compound	space group	case	theory	remark	result
cubic aluminum gallium nitride Al3GaN4	P-43m, cubic	-	r2SCAN meta-GGA	-	B0 208 GPa
rhombohedral lithium iridium oxide LiIrO2	R-3m, rhombohedral	-	r2SCAN+D3(BJ)	-	lowest Γ-point phonon frequency excluding acoustic modes (imaginary reported as negative) 73.41 cm⁻¹; mean high-frequency relative permittivity 5.873; long-wavelength refractive index n∞ averaged over polarisation directions 2.424; Δn (ne − no) -0.684
orthorhombic lead magnesium tin sulfide Pb2MgSnS4	Pmm2, orthorhombic	-	DFT (PBEsol)	-	heat of formation -0.7 eV per atom
tetragonal AgAl3Sb2Te2	P-4m2, tetragonal	-	DFT (PBEsol)	-	hole effective mass mh* harmonically averaged over directions 0.205 m₀; G_VRH 21.49 GPa; polycrystalline Young's modulus (Hill) 56.61 GPa; elastic stiffness c11 86.46 GPa; elastic stiffness c12 26.50 GPa
Ga3SnCN3	Pm	-	PET-OMat-S (machine-learned potential)	-	B0 148 GPa
monoclinic strontium yttrium scandium oxide Sr4YSc7O16	Pm, monoclinic	-	r2SCAN+D3(BJ)-ATM	doubtful: it includes the strain energy of another functional's geometry	enthalpy of mixing ΔH_mix from the Pnma end members SrY2O4 and SrSc2O4 11.88 meV atom⁻¹
cubic zirconium ruthenium telluride ZrRuTe	F-43m, cubic	-	r2SCAN meta-GGA	-	electron band mass 0.43 m₀
tetragonal aluminum monoxycarbide	I-42d, tetragonal	under uniaxial strain of -1% in the [100] direction	PET-OMAD-S (machine-learned potential)	-	energy relative to the unstrained structure 0.230 meV atom⁻¹; uniaxial tensile stress (negative in compression) -0.729 GPa
orthorhombic GaLiSSe	I2_12_12_1, orthorhombic	-	CHGNet 0.3.0 (machine-learned potential)	without LO-TO splitting	highest Γ-point phonon frequency 285 cm⁻¹
monoclinic Al2O7Si2	C2/m, monoclinic	-	r2SCAN+D3(BJ)	-	static dielectric constant κ 17
MnRh2Ga	Fm-3m	+1.5% uniaxial strain along [001]	r2SCAN meta-GGA	-	calculated energy gap 0.0 eV
tetragonal AgBeNaSe4Si	I-4, tetragonal	-	PET-OMat-S (machine-learned potential)	-	B0 44 GPa
hexagonal BaSr intermetallic	P-6m2, hexagonal	-	BLYP	-	mean atomic volume 55 Å^3/atom
hexagonal nickel indium germanide Ni3In2Ge	P6/mmm, hexagonal	-	r2SCAN meta-GGA	-	lowest Γ-point phonon frequency excluding acoustic modes (imaginary reported as negative) -32.17 cm⁻¹
monoclinic tin silicide SnSi3	Cm, monoclinic	(001)-plane biaxial strain: +3%, cell clamped out of plane	DFT (PBEsol)	-	lowest Γ-point phonon frequency excluding acoustic modes (imaginary reported as negative) 60.46 cm⁻¹
trigonal Al2AsP	P3m1, trigonal	under an applied pressure of 0.5 GPa	DFT-LDA	-	calculated energy gap 1.6 eV